When TaRhNiZn in I-4m2 (on the lattice of TaRhPtZn) is calculated with DFT (PBEsol) (remark: doubtful: the average over energy may be far from the value at the Fermi level itself, and can even change the other way), the density of electronic states g(E) within roughly 0.2 eV on either side of the Fermi level is 0.658 states/eV per atom and the avg. Fermi velocity vF is 1.583 10⁵ m/s.
We ran DFT (PBEsol) on SrReF6 in No. 166 (lattice fixed to that of BaReF6) and found that its highest spin moment of any atom is 1.708 μB.
When KSbSeTe in R3m is calculated with DFT (PBEsol), the average volume per atom is 31.5 Å^3/atom.
When chalcopyrite CdSiAs2 in I-42d (-2% uniaxial strain along [001]) is calculated with DFT (r2SCAN), the average volume per atom is 23.8 Å^3/atom.
When Mo3NbCN2 in No. 44 is calculated with DFT (r2SCAN), the D_calc is 8.789 g/cm³, the mean NN distance is 2.142 Å, the a is 4.279 Å, the b-axis lattice constant is 4.307 Å, the unit cell dimension c is 8.629 Å and the mean first-shell distance at the Mo site is 2.171 Å.
When BaCaTi2O6 in P4/mmm is calculated with G0W0+BSE, the lowest direct exciton binding energy is 0.497 eV and the real part of the complex refractive index at 589 nm with excitonic effects is 2.497.
When Ag2C2N2TeSe in No. 156 is calculated with DFT (r2SCAN), the D_calc is 3.574 g/cm³, the mean NN distance is 1.624 Å, the a is 4.621 Å, the unit cell dimension c is 23.84 Å and the mean first-shell distance at the Ag site is 2.239 Å.
We ran hybrid DFT (HSE06) on Sc4PtPd2Zn in No. 166 and found that its average volume per atom is 18.1 Å^3/atom.
We ran SCAN on C2H12B2N2 in P21/c and found that its harmonic average of the effective mass of holes over crystal directions is 1.939 mₑ.
We ran DFT (r2SCAN) on ZrNbMo2Cr4C4 in I4mm (at 7.5 GPa) and found that its average volume per atom is 11.2 Å^3/atom.
We ran DFT (PBEsol) on Y6AgIn5 in No. 65 and found that its density of electronic states g(E) within roughly 0.4 eV on either side of the Fermi level is 0.661 states/eV per atom.
We ran DFT (r2SCAN) on FeIr8 in No. 139 ((001)-plane biaxial strain: +1%) and found that its average volume per atom is 14.2 Å^3/atom.